At the RPBE level, Be diffusion in bulk Rh (remark: the same calculation in r2SCAN missed its lab check) shows an energy difference between substitutional Be and the most stable state of Be there of 0.00 eV, an energy of the Be_Rh–v_Rh pair above the most favourable Be configuration there of 1.68 eV and an energy of interstitial or interstitialcy Be above the most favourable Be configuration there of 1.21 eV.